At the HSE06 hybrid DFT level, Mo6IrPt in Pm-3 (remark: doubtful: it includes the strain energy of another functional's geometry) shows an energy of mixing from Mo3Ir and Mo3Pt in the Pm-3n structure of 8.801 meV/atom.